Calculated properties

Crystal & Space group & Functional & Remark & Result \\
\hline
Sr2BaAl & P4mm & HISS & - & lowest zone-centre optic mode frequency (negative when imaginary) 51.31 cm⁻¹ \\
Ni3SeO5 & R3 & HSE06 & doubtful: the run may have ended in a false, metastable or unconverged electronic or spin state & largest atomic spin magnetic moment 0.567 μ_B \\